Calculated properties

MnFe₂CoB₂ (Cm) by MS2 → net magnetization 0.91 μ_B/atom
GaAlAsSb (R3m), -1% (101̄0) biaxial strain by PET-MAD-S 1.6 (machine-learned potential) → energy difference ΔE with respect to the unstrained lattice 1.769 meV per atom, avg. in-plane stress (+ = tension) -1.163 GPa
Ti₄CN₃ (R3̄m) by PBEsol → density of electronic states g(E) within roughly 0.2 eV on either side of the Fermi level 0.354 states/eV per atom
SbVS4 (P-6m2) by PBE+D3(BJ) → net magnetization 0.12 μ_B/atom
TiGe (F4̄3m) by PBEsol → E_form 0.48 eV per atom
BaMgHfTiO6 (Pmmm) by PBEsol (remark: doubtful) → hole effective mass (harmonic mean over directions) 1.419 m₀
Fe (Fm3̄m) by PET-OMat-S (machine-learned potential) → arithmetic mean of the Voigt and Reuss shear moduli 99.93 GPa, Young's modulus (Voigt–Reuss–Hill average) 229.5 GPa, c11 168.7 GPa, c12 78.71 GPa, c44 169.1 GPa; vs measured: Fe (Im-3m): shear modulus = 82 GPa (polycrystal, electrolytic); Fe (bcc, Im-3m): Young's modulus = 197 GPa
LaCu₂ (P6/mmm), under 1 GPa by PET-OMat-S (machine-learned potential) (remark: without LO-TO splitting) → highest-frequency Γ mode without LO–TO splitting 181 cm^-1
Cs₃ClBr₂ (P6̄m2) by PBE → lowest zone-center optical phonon frequency (negative if imaginary) 26.74 cm^-1
HfOsSi (P6̄2m), uniaxial strain ε = +1.2% along [112̄0] by r2SCAN (remark: doubtful: the average over energy may be far from the value at the Fermi level itself, and can even change the other way) → density of electronic states g(E) within roughly 0.2 eV on either side of the Fermi level 0.409 states/eV per atom
Mn2TiMoO7 (Cm), on the lattice of Mn2GeMoO7 by PBEsol → mean distance to the closest neighbouring atom 1.840 angstrom, mean distance between the titanium site and the 4 closest atoms 1.838 angstrom
MoWO₅ (I4mm) by revTPSS → density of electronic states g(E) within roughly 0.2 eV on either side of the Fermi level 0.377 states/eV per atom